Simulation summary

Compound, Space group, Case, Functional, Remark, Isotropic HFCC of ²⁹Si [MHz], Axial component b of the ²⁹Si hyperfine tensor (A∥ = a + 2b) [MHz]
diamond cubic Si, "Fd-3m, cubic", "Au_i defect, charge 0, spin 1/2, about Td symmetry, nucleus: Si with 4 Si at 2.35 to 2.36 Å, 9.74 Å from the atom with the most spin, mean of 12 alike", r2SCAN on HSE06 geometries, this charge is never the stable one; probably depends on the cell's size; the isotropic part lacks core polarization, -3.59, -0.33
4H-SiC, -, "Cl_C defect, 4H polytype, charge 0, spin 1/2, on the hexagonal site of C, about Cs symmetry, nucleus: Si with 3 C at 1.83 Å, 1 Cl at 2.51 Å and 3 Si at 2.63 to 2.64 Å, with the most spin", DD-PBE0 on HSE06 geometries, the isotropic part lacks core polarization, -139, -45.4